With harmonic transition-state theory on RPBE//rev-vdW-DF2, we obtain for the surface reaction CH2CHCCH2_ads → CH2CHCCH_ads + H_ads on single-crystal Rh(211) a 200 °C forward rate constant, log10(k/s⁻¹) of 9.8, a 300 °C forward rate constant, log10(k/s⁻¹) of 10.4, a 400 °C forward rate constant, log10(k/s⁻¹) of 10.8 and a base-10 logarithm of the per-site reverse rate constant in s⁻¹ at 300 °C and unit coverages of 5.6.
Calculations on the aqueous cleavage of the Si-N bond of Si(CH2SiH3)(OH)2-NHSiH3 (a cluster model of SiCN) by HF2⁻ (3 further explicit waters, etchant at 1 mol/L, associative path) with ωB97M-V/C-PCM//B3LYP-D4 (remark: this method missed its lab check) yield a ΔG of the reactant complex vs. separated reactants (25 °C) of 16.5 kJ mol⁻¹, a Gibbs free energy of the first transition state (Si-F bond formation) relative to the separated reactants at 25 °C of 77.2 kJ mol⁻¹, a ΔG(separated reactants → intermediate adduct) at 25 °C of 18.9 kJ mol⁻¹ and a Gibbs free energy of the product complex relative to the separated reactants at 25 °C of -19.3 kJ mol⁻¹.
With ωB97M-V//ωB97X-D3(BJ), we obtain for the gas-phase dissociative electron attachment e⁻ + Ir(C5Me5)(C2H4)2 → Ir(C2H4)2 + C5Me5⁻ (remark: not checked against measurements) an Eth (thermochemical, 0 K) of 2.63 eV.
With r2SCAN meta-GGA, we obtain for ZrO2 in the polar orthorhombic Pca2_1 phase ((001) film at -1% biaxial strain, uniform polarization reversal with oxygen crossing the cation planes, through Pbcm) (remark: the same calculation in r2SCAN+rVV10 missed its lab check; real films switch at far lower fields) an Ec (intrinsic, max. path slope, forward) of 14.8 MV/cm and a backward-switching intrinsic Ec, from the steepest gradient of the energy–polarization path of 14.8 MV/cm.